We ran MS1 on a (010)-oriented surface of LiCaGaN2 (P2_1/c) (d_slab = 13.8 Å) and found that its ionization potential is 3.87 eV.
When a (110)-oriented surface of CaY2Se4 (Imma) (d_slab = 11.6 Å) is calculated with r2SCAN+rVV10, the computed band gap is 1.95 eV.
When a neutral Ta vacancy (17-fold site) in Ta5BGe3 (P63/mcm) (36-atom cell, from the pure elements) is calculated with r2SCAN+D3(BJ), the defect formation energy is 2.37 eV.
We ran HISS on a (001)-oriented surface of ordered Si0.5Ge0.5 (P4_122) (slab thickness 9.7 Å, H-passivated) and found that its electron affinity is 3.35 eV.
When Gd_Nb (4-fold site) in Nb3Si2 (P4/mbm) (substituted fraction x = 1/18) is calculated with r2SCAN, the density of states within about 0.4 eV of the Fermi level is 0.520 states/eV per atom, the spin polarisation near the Fermi level is 0.11 %, the net spin moment of the cell is 7.112 μB and the largest spin moment on one atom is 7.099 μB.
We ran PET-OMat-S (machine-learned potential) on LaAgMo2O8 (I-4) and found that its elastic constant C44 is 18.06 GPa and its Poisson's ratio (Hill average) is 0.356.
We ran DD-r2SCANH on BaGaAlS4 (P4/nbm) and found that its computed band gap is 4.58 eV.
When Ta8Nb3 (C2/m) is calculated with PBEsol, the volume is 17.6 Å³ per atom.